When Al vacancy in Al3Ti (I4/mmm) (D022 structure) is calculated with GGA-PBEsol (remark: the same calculation in r2SCAN missed its lab check on diffusion in compounds), the basal-plane migration energy is 0.75 eV, the Q⊥c (formation plus migration), stoichiometric crystal at 300 °C is 3.12 eV, the basal-plane migration barrier relative to the lowest metastable state on the path is 0.53 eV, the migration energy Em (∥ c) is 1.17 eV and the defect formation energy plus migration barrier along the c axis, stoichiometric crystal at 300 °C is 3.54 eV. We ran RPBE//r²SCAN+rVV10 on an inhibitor layer of hexamethyldisilazane (bound by SiMe3(NHSiMe3) → Si2C6H18N* + ½ H2) on clean copper (111) surface (A = 1.48 nm² per cell) (remark: r2SCAN+rVV10 missed its lab check on layers' densities and losses; the full layer is unfavourable at 200 °C and 100 Pa; this layer may not form) and found that its saturation packing density, limited by available sites or by a loss of over 0.5 eV in energy gain relative to the first molecule is 2.7 molecules per nm². We ran r²SCAN+rVV10 on a C atom (in C2H6Ga; bonded to 3 H and Ga; one of 2 alike) of reacted GaMe3 (split into C2H6Ga (on P) and CH3 (on In)) on bare InP(110) (coverage 0.68 per nm²) (remark: other products may be lower) and found that its length of the shortest carbon–hydrogen bond is 1.09 Å, its maximum bond distance r_max(C–H) is 1.10 Å, its carbon–gallium bond length is 1.96 Å and its height above the topmost non-hydrogen atom of the adsorbate-free surface is 1.7 Å. We ran transition-state theory on CCSD(T)//PBE0-D3(BJ) on the gas-phase reaction In(nBu)Cl2 → InHCl2 + C4H8 (C4H8: 1-butene) (remark: not checked against measurements) and found that its base-10 logarithm of the high-pressure limiting rate constant (in s⁻¹) at 200 °C is -8.7, its base-10 logarithm of the high-pressure limiting rate constant (in s⁻¹) at 300 °C is -4.9 and its base-10 logarithm of the high-pressure limiting rate constant (in s⁻¹) at 400 °C is -2.2. When polar orthorhombic (Pca21) ZrO2 with Al on 12.5% of the cation sites, Si on 6.25% of the cation sites and compensating vacancies on 3.12% of the O sites (stress-free, one quasi-random Zr26Al4Si2O62 cell) is calculated with r²SCAN+rVV10 (remark: the polar phase is strongly distorted), the mass per unit volume is 5.531 g/cm³. When electron-impact cracking of GaH2(AsH3) gas to GaH(AsH3)⁺ + H + 2e⁻ is calculated with ωB97M-V//ωB97X-D3(BJ) (remark: not checked against measurements), the minimum energy thermochemically required for the reaction at 0 K is 9.21 eV. We ran DD-RSH-CAM on substitutional O on the N site in monoclinic ordered In0.125Al0.875N (Cm) (at the 4b lattice site of an ordered alloy, surrounded by 3 aluminum and 1 indium atoms averaging 1.92 Å from the site) and found that its r_min(O–Al), charge state q = 0 is 1.83 Å, its distance of the O atom from the lattice site, charge 0 is 0.28 Å, its r_min(O–Al), charge state q = -1 is 1.75 Å and its distance of the O atom from the lattice site, charge -1 is 0.55 Å. When the second transition state in the aqueous cleavage of the Y-O bond of Y(OH)2(H2O)-OSi(OH)3 (a cluster model of a silicate of Y) by HF with H3O⁺ (3 further explicit waters, etchant at 1 mol/L, its parts already together, a path on which the metal first binds the new group; at this point: 2 H transfers) is calculated with ωB97M-V/SMD//B3LYP-D4, the Wiberg bond order (WBO) of the yttrium–oxygen bond to the leaving group is 0.35, the IAO atomic charge at the Y centre is 1.49 e and the net atomic charge of the leaving O from IAO population analysis is -0.92 e. We ran CCSD(T)//PBE0-D3(BJ) on the gas-phase reaction Si3H8 + NH3 → SiH2(SiH3)(NH2) + SiH4 (remark: not checked against measurements) and found that its ΔH(298 K) of reaction is -35.2 kJ mol⁻¹. We ran HSE06 on r²SCAN+rVV10 geometries on a polar o-phase (Pca21) HfO2 (111) film with 2 layers of metal ions and vacuum on both sides (c is the polar axis, no adsorbates, in-plane lattice allowed to relax, areas and surface polarity labels refer to the as-cut slab) (remark: not checked against measurements; the film left that phase as it relaxed, and what it became depends on the search; the k-mesh can miss a band edge) and found that its ionization energy at the positive polar face is 8.25 eV, its ionisation potential at the negatively polarised face is 8.25 eV, its electron affinity E_vac − EC on the side with positive bound polarization charge is 2.19 eV, its electron affinity (negative polarization face) is 2.19 eV and its calculated band gap Eg (counting any surface states) is 6.06 eV. When the gas-phase dissociative electron attachment e⁻ + BOF2 → BOF⁻ + F is calculated with B2GP-PLYP-D3(BJ)//ωB97X-D3(BJ) (remark: not checked against measurements), the minimum energy thermochemically required for the reaction at 0 K is 3.19 eV. We ran r²SCAN+rVV10 on monoclinic (P21/c) Hf0.5Zr0.5O2 with Ba on 3.12% of the cation sites and compensating vacancies on 1.56% of the O sites (clamped to the polar phase's (001) plane at +3% biaxial strain, in its own lowest orientation, one quasi-random Zr16Hf15BaO63 cell) (remark: not checked against measurements) and found that its shortest cell edge in the pseudocubic setting is 5.106 Å, its pseudocubic lattice parameter bpc, with apc ≤ bpc ≤ cpc is 5.194 Å and its longest pseudocubic lattice parameter is 5.430 Å. We ran harmonic transition-state theory on optB88-vdW//rev-vdW-DF2 on Al(CH3)3Cl(ads) → Al(CH3)3(ads) + Cl(ads) on Al3Sc(111) with mixed Al/Sc termination (remark: the same calculation in rev-vdW-DF2 missed its lab check on barriers; the path may rise further; only an estimate, as no saddle converged) and found that its log10 of the reverse rate constant in s⁻¹ at 300 °C, per site at unit coverages is 8.4. When orthorhombic Pca2_1 ZrO2 with La and Ce on 6.25% and 3.12% of the cation sites and compensating V_O on 1.56% of the O sites (0 GPa, one Zr29La2CeO63 quasirandom supercell, spatially uniform +P to −P switching, cross-plane oxygen motion through Pbcm) is calculated with r²SCAN+rVV10, the mean anion displacement between the two polarization states, relative to the cations is 0.745 Å and the Z* of an anion averaged over its travel is -2.02 e. We ran ωB97M-V/C-PCM//B3LYP-D4 on Si–H bond cleavage in SiHF2-H by HF in aqueous solution (1 M etchant, 3 more waters treated explicitly, associative channel) (remark: this method missed its lab check) and found that its maximum Gibbs energy rise from the reactants or any minimum to a later transition state at 25 °C is 61.2 kJ mol⁻¹ and its common logarithm of the transition-state theory (TST) rate per bond per second in 1 molar etchant at 25 °C is 2.1. When the reaction Cl* + H* → HCl (ligand's removal by adsorbed hydrogen; following HCl → Cl* + H*) on adsorbate-free Ru(0001) (A = 1.01 nm² per surface cell) is calculated with r²SCAN+rVV10, the R(H-Cl) in the transition-state geometry, new bond is 1.33 Å, the TS bond length r(H–Ru), shortest of 3 bonds broken in the reaction is 2.71 Å, the TS bond length r(H–Ru), longest of 3 bonds broken in the reaction is 3.82 Å, the TS bond length r(Cl–Ru), shortest of 3 bonds broken in the reaction is 2.59 Å, the TS bond length r(Cl–Ru), longest of 3 bonds broken in the reaction is 3.96 Å and the lower bound on the imaginary frequency of the transition state is 234 cm⁻¹.